Simulation summary

PBE0-D3(BJ)//ωB97X-D3(BJ) run on the gas-phase dissociative ionization e⁻ + ScEt2(NH2) → ScEt(NH2) + C2H5⁺ + 2 e⁻ (remark: not checked against measurements) finished: thermochemical threshold at 0 K = 10.90 eV
CCSD(T)//ωB97X-D3(BJ) run on gas-phase dissociative electron attachment e⁻ + TePhCl → TeCl + Ph⁻ (remark: not checked against measurements) finished: thermochemical threshold at 0 K = 1.61 eV
r²SCAN-D4//ωB97X-D3(BJ) run on gas-phase dissociative ionization e⁻ + CoCp(vtms) → CoCp + SiMe3(vinyl)⁺ + 2 e⁻, vtms: vinyltrimethylsilane (remark: not checked against measurements) finished: thermochemical threshold at 0 K = 11.12 eV
B2GP-PLYP-D3(BJ)//ωB97X-D3(BJ) run on gas-phase dissociative electron attachment e⁻ + Ru(NH2)(hfac)(CO)2 → Ru(NH2)(CO)2 + hfac⁻, hfac: hexafluoroacetylacetonato (remark: not checked against measurements) finished: thermochemical threshold at 0 K = -0.32 eV
PBE0-D3(BJ)//ωB97X-D3(BJ) run on gas-phase dissociative electron attachment e⁻ + LaEt2(NH2) → LaEt2 + NH2⁻ (remark: not checked against measurements) finished: thermochemical threshold at 0 K = 3.40 eV
ωB97M-V//ωB97X-D3(BJ) run on gas-phase dissociative electron attachment e⁻ + Cu(OH)(iPr-amd) → Cu(iPr-amd) + OH⁻, iPr-amd: N,N'-diisopropylacetamidinato (remark: not checked against measurements) finished: thermochemical threshold at 0 K = 1.46 eV
CCSD(T)//ωB97X-D3(BJ) run on gas-phase ion-pair formation e⁻ + MgCl(NEt2) → MgCl⁻ + NEt2⁺ (rearranged) + e⁻ (remark: not checked against measurements) finished: thermochemical threshold at 0 K = 6.66 eV
B2GP-PLYP-D3(BJ)//ωB97X-D3(BJ) run on gas-phase dissociative ionization e⁻ + Cr(CO)4(SMe2) → Cr(CO)3(SMe2)⁺ + CO + 2 e⁻ (remark: not checked against measurements; a ground state's spin is unsure) finished: thermochemical threshold at 0 K = 9.13 eV